Simulation summary

[DFT (r2SCAN)] Ga-site Al with added H close to the a-Al2O3/a-InGa3Zn2O8 interface, within non-crystalline InGa3Zn2O8, 2.1 Å from interface no. 1 (remark: one site in one model; not checked against measurements): H dissociation energy to interstitial H 5.5 Å into a-InGa3Zn2O8, E_F at the VBM of a-InGa3Zn2O8 = -0.10 eV, E_bind (> 0 if bound) relative to interstitial H 5.5 Å into amorphous InGa3Zn2O8, E_F at mid-gap (a-InGa3Zn2O8) = -0.10 eV, H binding energy relative to interstitial H 5.5 Å into a-InGa3Zn2O8, positive if bound, E_F at the CBM of a-InGa3Zn2O8 = -0.10 eV